DFT results

We ran r2SCAN+rVV10 on fluorinated rutile SnO2(110), with 4.7 terminal F and 4.7 bridging F per nm², after replacing 1.6 O per nm² by 2 F each (1.29 nm² cell) (remark: a rebuilt layer, which a real surface needn't reach; sensitive to the slab's thickness) and found that its Q_Bader (mean) of added F bound to 2 Sn is -0.73 e and its average F–Sn bond length of added F bonded to 2 Sn is 2.128 Å.
We ran PBEsol ΔSCF on r2SCAN+rVV10 geometries on a Cl atom (in Cl2HHfO; bonded to Hf; accepting an H bond from O; Cl-Hf 2.46 Å) of the adsorbed product of the step O-HfCl3* + H2O → O-HfCl2(OH)* + HCl (earlier: HfCl4 binds at O-H and loses Cl as HCl) on hydroxylated alpha-phase Al2O3 (0001) with 15.3 × 10¹⁴ bridging OH groups per cm² (coverage 0.73 per nm²) (remark: not checked against measurements; the product may have lower forms) and found that its Cl 2p3/2 core-level shift (CLS) from the line of Cl bound to Hf in gas-phase HfCl4 is -3.54 eV.
We ran r2SCAN on an O atom (bonded to 1 In, 1 Ga and 1 Zn at 1.81 to 2.10 Å) in InGaZnO4 in the amorphous state (defect-free, quenched sample 5) (remark: such values missed their lab check; a learned potential made the glass) and found that its NQCC C_Q for ¹⁷O is 5.81 MHz and its EFG tensor asymmetry is 0.38.
We ran transition-state theory on RPBE//r2SCAN+rVV10 on the reaction PH3(g) → PH2* + H* (dissociative adsorption; PH2 goes to the Si atom and H to the Ge atom) at two bonded surface atoms (bare Si and bare Ge) on otherwise hydrogen-terminated Si(110) surface (1.25 nm² cell) (remark: r2SCAN+rVV10 missed its lab check on barriers) and found that its log10 of the number of barrier crossings per second per free site from the gas at 1 Torr, 400 °C is -0.3, its log10 of the number of barrier crossings per second per free site from the gas at 1 Torr, 600 °C is 0.3, its log10 of the number of barrier crossings per second per free site from the gas at 1 Torr, 800 °C is 0.7, its log10 of the number of barrier crossings per second per free site from the gas at 1 Torr, 1000 °C is 1.0, its log10(k/s⁻¹) from the adsorbed state at 400 °C is 8.0 and its log10(k/s⁻¹) from the adsorbed state at 600 °C is 9.1.